Simulation summary

monoclinic hafnium dioxide, Ti–Lu defect pair (TiHf–LuHf), charge +2, spin 3/2, about C1 symmetry, nucleus: O with 1 Ti at 2.12 Å and 2 Hf at 2.24 to 2.29 Å, with the most spin
functional: r2SCAN on HSE06 geometries
¹⁷O quadrupolar coupling constant CQ: -12.3 MHz
Voronoi atomic spin population ρ: 0.758 electrons